Computed values

r²SCAN run on RhLaF6 [Fm-3m, No. 225] finished: bulk modulus K = 84 GPa
r2SCAN+rVV10 run on PuTlNa2Br6 [R3, No. 146] finished: E_f = -1.65 eV per atom
r2SCAN+rVV10 run on NiY4Te3 [Cmmm, No. 65] finished: Y 4d PDOS per atom integrated over occupied states = 2.1, occupied Y 4d band centre relative to E_F = -2.68 eV, Ni 3d PDOS per atom integrated over occupied states = 8.8, occupied Ni 3d band centre relative to E_F = -2.05 eV, Te 5s PDOS per atom integrated over occupied states = 1.6, occupied Te 5s band centre relative to E_F = -12.36 eV
r2SCAN + spin-orbit coupling run on ReI3 [P21/m] finished: valence-band spin-splitting energy = 0.00 meV, valence-band spin-splitting coefficient α = 0.00 eV Å, conduction band spin-splitting energy = 0.00 meV, conduction-band spin-splitting coefficient α = 0.00 eV Å
r2SCAN+rVV10 run on C12H8CoN8 [P-1, No. 2] finished: minimum C–H interatomic distance = 1.08 angstrom, distance between nearest nitrogen atoms = 1.15 angstrom, minimum C–N interatomic distance = 1.32 angstrom, distance between nearest carbon atoms = 1.36 angstrom, minimum Co–N interatomic distance = 2.08 angstrom
r²SCAN run on Au2PtBa4 [C2/m, No. 12] finished: V/N = 40.4 A^3/atom
r²SCAN run on GaVMn2 [P4/mmm, No. 123] finished: density of states at the Fermi energy = 0.30 per eV per atom
HSE run on AuKCO3 [Ibca, No. 73] finished: calculated lowest direct bandgap = 3.30 eV, calculated SOC-corrected band gap = 3.10 eV, calculated direct band gap with SOC = 3.16 eV
r²SCAN run on Ti2ScSr3O9 [P-3m1, No. 164] finished: bare conduction-electron plasma energy E_p = 1.71 eV, minimum unscreened plasma energy over polarizations = 1.61 eV, lowest plasmon excitation energy = 1.00 eV, energy width of the transparent range above the plasmon = 2.54 eV, α_s (opaque sample) = 83 %, fraction of daylight transmitted by a 10-nm-thick film = 96 %
r2SCAN+rVV10 run on AgTe2Se [I4mm, No. 107] finished: Ag 4d PDOS per atom integrated over occupied states = 9.8, occupied Ag 4d band centre relative to E_F = -4.49 eV, Te 5s PDOS per atom integrated over occupied states = 1.9, occupied Te 5s band centre relative to E_F = -11.62 eV, Te 5p PDOS per atom integrated over occupied states = 4.1, occupied Te 5p band centre relative to E_F = -3.49 eV
HSE run on C3H9B3Cl9N3Si3 [R3c, No. 161] finished: calculated lowest direct bandgap = 6.33 eV, calculated SOC-corrected band gap = 6.32 eV
r2SCAN+rVV10 run on Na3La2AcSe6 [C2/m] finished: effective mass of holes along c* = 0.81 m_0, effective mass of holes in the a direction = 2.2 m_0, effective hole mass parallel to b = 2.2 m_0
r²SCAN run on Pb8Cd(BO3)6 [R-3] finished: B 2p PDOS per atom integrated over occupied states = 1.0, barycentre of the filled part of the B 2p band referenced to the valence band edge E_v = -4.45 eV, O 2p PDOS per atom integrated over occupied states = 4.9, barycentre of the filled part of the O 2p band referenced to the valence band edge E_v = -2.88 eV
r²SCAN run on Pd6RhNb2 [C2/m, No. 12] finished: reflectance (λ = 450 nm) = 60 %, reflectance (λ = 550 nm) = 60 %, reflectance (λ = 633 nm) = 59 %, reflectance (λ = 650 nm) = 59 %
r²SCAN run on Sn2InAg8 [C2/m, No. 12] finished: Ag 4d PDOS at E_F (states/eV/Ag atom) = 0.046, In 5s PDOS at E_F (states/eV/In atom) = 0.11, In 5p PDOS at E_F (states/eV/In atom) = 0.68, Sn 5s PDOS at E_F (states/eV/Sn atom) = 0.086, Sn 5p PDOS at E_F (states/eV/Sn atom) = 0.49
r2SCAN+U run on NiFe2P2O8 [P2_1, No. 4] finished: Curie–Weiss temperature = -34 K
r2SCAN + spin-orbit coupling run on C10H10N2 [Fdd2] finished: valence-band spin-splitting energy = 0.00 meV, conduction band spin-splitting energy = 0.00 meV
r²SCAN run on AgSbF6 [P-31c, No. 163] finished: electric field gradient (EFG) V_zz at silver nuclei = -2.28 ×10²¹ V/m², electric field gradient asymmetry η at the silver nucleus = 0.00, electric field gradient (EFG) V_zz at antimony nuclei = -1.01 ×10²¹ V/m², electric field gradient asymmetry η at the antimony nucleus = 0.00, absolute value of the nuclear quadrupole coupling constant of antimony = 13.3 MHz, highest-frequency Sb NQR line = 3.98 MHz
HSE run on Sn3PtLa4 [Pmm2, No. 25] finished: calculated band gap = 0.00 eV
r²SCAN run on Ti4AuAlN2 [P-6m2] finished: lightness in the CIE L*a*b* color space = 77, CIELAB a* = -1, b* coordinate in CIELAB colour space = -1, C* value in CIELAB color space = 1
r²SCAN run on GaPdLa [P-62m, No. 189] finished: E_f = -0.87 eV per atom
r²SCAN run on Zn16RhSc2 [R3m, No. 160] finished: spectral extent of optical hyperbolicity = 0.00 eV, mean interband ε″ (800–2500 nm) = 55
HSE run on CdTe [Pmmn, No. 59] finished: calculated lowest direct bandgap = 1.69 eV, calculated SOC-corrected band gap = 1.40 eV, calculated direct band gap with SOC = 1.40 eV [measured: CdTe (F-43m): band gap = 1.5 eV (bulk); CdTe (phase not stated): band gap = 1.5 eV (unstressed)]
r²SCAN run on PtPd6Sc [P4/mmm, No. 123] finished: average Bader volume of Sc = 9.7 Å^3, average Bader volume of Pd = 16.0 Å^3, average Bader volume of Pt = 17.3 Å^3
r2SCAN+rVV10 run on SnLaSb [Cmcm, No. 63] finished: density of states at the Fermi energy = 0.45 per eV per atom
r²SCAN run on Cs3Au2F [Cmcm] finished: energy separation between the two highest valence bands = 0.46 eV
r²SCAN run on CTAS (TaAl3Ca3Si2O14) finished: m*_DOS (electrons) = 5.3 m_0, effective conduction band density of states (300 K) = 3.1e+20 cm^-3, energy separation to the next conduction band = 0.20 eV, effective mass of holes = 5.2 m_0, m_dh* = 8.8 m_0, effective valence band density of states (300 K) = 6.6e+20 cm^-3
r2SCAN+rVV10 run on BaMgHgBi2 [P3m1] finished: V/N = 33.9 A^3/atom
r2SCAN+rVV10 run on AlAuMg2Se4 [I-42m, No. 121] finished: average Mg Bader charge = 1.65 e, average Au Bader charge = 0.02 e, average Al Bader charge = 2.24 e, average Se Bader charge = -1.39 e
r2SCAN shifted to the HSE06 gap + spin-orbit coupling run on U3CaK4S12 [Im-3m, No. 229] finished: long-wavelength refractive index = 3.05, electronic dielectric constant = 9.28, real refractive index (589 nm) = 2.53, optical absorption edge at 1 μm⁻¹ (direct transitions only) = 0.99 eV, calculated offset of the absorption onset above the band gap = 0.04 eV, optical absorption edge at 10 μm⁻¹ (direct transitions only) = 1.09 eV
r²SCAN run on Ni5Ga3Ge2 [Cmcm] finished: C44 = 76.3 GPa, C55 = 79.1 GPa, C66 = 79.6 GPa
r²SCAN run on Y12Ni5Zn [Immm] finished: C11 = 87.4 GPa, C12 = 38.4 GPa, C13 = 45.1 GPa, C22 = 95.7 GPa, C23 = 34.0 GPa, C33 = 97.9 GPa